Calculated properties

Task: estimate the dielectric-dependent r2SCAN hybrid on r2SCAN geometries result for Li on Ga's site at the threading edge (a-type) dislocation in gallium nitride (GaN) (No. 186) (Burgers vector 1/3⟨11-20⟩, line along [0001], glide plane (1-100), core structure: 8 ring, one defect per 10.4 Å of line) (remark: the same calculation in r2SCAN missed its lab check in Si; the clean core has a lower form, which was corrected for).
Answer: binding energy to the dislocation in charge state -2 (positive = attractive) 1.65 eV

Task: estimate the r2SCAN on PBEsol geometries result for randomly placed Zr atoms on Ta sites in tantalum (Ta) (No. 229) (concentration of 3.0 per 100 host sites).
Answer: DOS at E$_F$ 1.2 states/(eV atom)

Task: estimate the transition-state theory with Eckart tunneling on PW6B95-D3(BJ)//ωB97X-D3(BJ) result for the gas-phase reaction Mo(CH2CHCH2)Cp(CO)2 + TiCl$_4$ ⟶ MoCpCl(CO)2 + Ti(CH$_2$CHCH$_2$)Cl$_3$ (remark: not checked against measurements).
Answer: common logarithm of the high-pressure limiting rate coefficient in cm³ molecule⁻¹ s⁻¹ at 100 °C -34.3, common logarithm of the high-pressure limiting rate coefficient in cm³ molecule⁻¹ s⁻¹ at 200 °C -30.2, common logarithm of the high-pressure limiting rate coefficient in cm³ molecule⁻¹ s⁻¹ at 300 °C -27.6 and common logarithm of the high-pressure limiting rate coefficient in cm³ molecule⁻¹ s⁻¹ at 400 °C -25.7

Q: What does DFT-r2SCAN give for Cl$_{Se}$–Cl$_{Se}$ in 2H-tungsten diselenide (2H polytype, at the measured lattice, charge -1, C2v but nearly D3h symmetry, atom: one of the defect's two Cl, with 3 W as neighbours)?
A: The on-site force constant along the stiffest axis (all other atoms fixed) is 6.64 eV/Å², the second-largest eigenvalue of the single-atom Hessian (all other atoms frozen) is 5.42 eV/Å² and the smallest eigenvalue of the on-site force-constant matrix with all other atoms held fixed is 4.64 eV/Å².

Q: What does DFT-HSE06 give for a Cr$_{Hf}$ center in HZO (HfZrO$_4$) (No. 7) (polar orthorhombic phase, Hf and Zr in alternate (001) planes, charge -2, spin 2, about C1 symmetry, nucleus: O with 1 Cr at 2.05 Å, 1 Hf at 2.07 Å and 1 Zr at 2.07 Å, 2.05 Å from the atom with the most spin)?
A: The ¹⁷O hyperfine coupling (A$_{xx}$ + A$_{yy}$ + A$_{zz}$)/3 is 2.32 MHz, the anisotropic ¹⁷O hyperfine coupling constant b (A∥ = a + 2b) is 0.37 MHz, the oxygen-17 quadrupole coupling constant (QCC) is 1.59 MHz, the electric field gradient asymmetry parameter is 0.68, the N↑ − N↓ in the atom's Voronoi cell is 0.029 electrons and the PAW-sphere s spin population of the atom is -0.001 electrons.

Task: estimate the TASK on r2SCAN geometries result for gallium-doped Si$_3$Ge (P-4m2) containing 2.5×10²⁰ cm⁻³ of substitutional Ga_Si (0.694% of that sublattice) (ordered alloy, charge-neutral dopants repeated periodically, Si_2Ge_2-coordinated site, cell at the pristine-host r2SCAN lattice, site symmetry mm2 (C2v), spin-orbit omitted) (remark: not checked against measurements; another form is close in energy, and other methods may prefer it).
Answer: energy shift of the top of the valence band on doping, with the cores of the host atoms lined up 0.065 eV, VBM spectral weight 93 %, gallium character of the valence band edge 2.4 %, E$_C$(doped) − E$_C$(undoped) with the host cores aligned 0.021 eV, conduction-band-edge spectral weight after doping 99 % and fraction of the conduction band edge state on gallium 0.3 %

Task: estimate the DD-PBE0 on HSE06 geometries result for H$_{i}$–Zr$_{Y}$ in cubic yttrium oxide (charge -1, spin 1/2, on the Y site with 6 O at a mean 2.28 Å, about C1 symmetry, nucleus: O with 1 Zr at 2.15 Å and 3 Y at 2.26 to 2.36 Å, 2.15 Å from the atom with the most spin).
Answer: ¹⁷O hyperfine coupling (A$_{xx}$ + A$_{yy}$ + A$_{zz}$)/3 -7.96 MHz, anisotropic ¹⁷O hyperfine coupling constant b (A∥ = a + 2b) -3.94 MHz, oxygen-17 quadrupole coupling constant (QCC) -0.79 MHz and N↑ − N↓ in the atom's Voronoi cell 0.060 electrons

Task: estimate the binary-encounter-Bethe (BEB) theory on Hartree-Fock orbitals with an ωB97M-V threshold result for gaseous BMe2(NC4H8) (name: dimethyl(pyrrolidino)borane) (remark: not checked against measurements).
Answer: energy of the electron-impact ionisation cross-section maximum 76 eV

Q: What does r2SCAN+rVV10 give for Pca2₁ HfO$_2$ with Mg on 3.12% and Nb on 6.25% of the cation sites (stress-free, single Hf$_{29}$Nb$_2$MgO$_{64}$ special quasirandom structure, collective polarization reversal through the Pbcm intermediate with oxygen crossing the cation planes) (remark: this method missed its lab check; real films switch at far lower fields)?
A: The E$_c$ (intrinsic, max. path slope, forward) is 16.8 MV/cm and the intrinsic coercive field from max. dE/dP along the path, backward switching is 16.9 MV/cm.

Task: estimate the HSE06 on r2SCAN geometries result for an H atom (of a hydroxyl; nearest O at 1.022 and 1.54 Å; its O has Ga at 1.90 Å (which has 4 O), Zn at 2.03 Å (4 O), Zn at 2.15 Å (5 O)) at interstitial H (charge -1; as a hydroxyl; nearest metals Ga at 2.3 Å, Zn at 2.4 Å, Zn at 2.5 Å, Zn at 2.6 Å and In at 2.6 Å) in a-InGaZnO$_4$ (cooling rate 3 K/ps) (remark: such values missed their lab check, which had only other elements; a learned potential made the glass; it may ionize in a larger cell; metals trap two of the electrons, and in HSE06 such forms are almost never as stable as charge +1).
Answer: C_Q (e²qQ/h) of ²H 0.142 MHz and quadrupolar asymmetry parameter η$_Q$ 0.14

Task: estimate the rev-vdW-DF2 result for a bilayer of MoSSe (Se-Mo-S from the bottom) on MoSSe (S-Mo-Se from the bottom) in AbA BcB stacking (under a vertical pressure of 2 GPa, sites lettered from the bottom, anions in capitals) (remark: not checked against measurements).
Answer: potential step ΔV (upper minus lower vacuum) -62.3 mV, in-plane rigid-layer mode frequency 25.0 cm⁻¹, interlayer breathing mode frequency in the rigid-layer approximation 43.1 cm⁻¹, valence band splitting at the K point (top two bands) 76 meV and avg. ESP at upper-layer atoms minus avg. ESP at lower-layer atoms -57.4 mV

Task: estimate the DFT-HSE06 result for an O atom (bonded to 2 Hf at 2.06 to 2.15 Å and 1 Zr at 2.11 Å; 2.8 Å from the defect's centre; 2.0 Å into the orthorhombic Hf0.5Zr0.5O2 from the interface) at an O vacancy with added 2 F (charge +1; spin moment 1 μB; at the interface) in a stack of orthorhombic Hf$_{0.5}$Zr$_{0.5}$O$_2$(100) film on an amorphous SiO$_2$ substrate (remark: one small model of the interface; the alloy is an ordered stand-in).
Answer: ground-state intrinsic atomic orbital (IAO) charge on the oxygen atom -0.80 e

Task: estimate the rev-vdW-DF2 result for the band of the symmetric Ru-C stretch of CH3 bonded to three Ru (one mode per cell) at the reacting site after the step SiMe3* → SiMe2* + Me* (earlier: SiMe3(NMe2) dissociates at its bond to NMe2) on bare Ru(0001) (1.0 nm² cell) (remark: not checked against measurements; the product may have lower forms).
Answer: out-of-plane IR intensity per cell 0.1 km/mol

Task: estimate the transition-state theory on rev-vdW-DF2//r2SCAN+rVV10 result for the reaction O-H* + InCp → O-In* + CpH (first ligand exchange) on hydroxylated wurtzite ZnO(0001), with 5.6 bridging OH per nm² (1.08 nm² cell) (remark: r2SCAN+rVV10 missed its lab check on barriers; the polar slab has an unscreened field; the products lie above the transition state).
Answer: log10(rate/s⁻¹) per free site from the gas at 1 Torr, 300 °C 2.7, log10(rate/s⁻¹) per free site from the gas at 1 Torr, 400 °C 2.5, log10 of the rate constant in s⁻¹ from the adsorbed state at 100 °C -0.2, log10 of the rate constant in s⁻¹ from the adsorbed state at 200 °C 2.5, log10 of the rate constant in s⁻¹ from the adsorbed state at 300 °C 4.3 and log10 of the rate constant in s⁻¹ from the adsorbed state at 400 °C 5.5

Q: What does HSE06 ΔSCF give for a Ga atom (bonded to 3 N at 1.92 to 1.93 Å; 2.0 Å from the defect's centre; 5.9 Å into the GaN from the interface at the Ga face (0001) of GaN) at an N vacancy (charge +1; 6.0 Å into the GaN from the interface at the N face (000-1) of GaN) in a stack of Si3N4 on the polar faces of GaN (remark: atoms' shifts narrowly missed their lab check; one small model of the interface)?
A: The Ga 2p BE shift vs. the same atom without the defect is 0.64 eV.

Q: What does rev-vdW-DF2//r2SCAN+rVV10 give for the etch step *Zr + *NH2 + HF(g) → *Zr-F + NH3(g) (HF turning NH2 into NH3; once the site has reacted with 2 HF) on clean ZrN(100) (cell area 1.36 nm²) (remark: not checked against measurements)?
A: The initial-state adsorption energy E$_{ads}$ (negative values indicate binding) is -0.80 eV, the energy change of reaction, separated reactants to products after desorption is -0.40 eV and the reaction energy from the separated reactants to the adsorbed products, before desorption is -2.01 eV.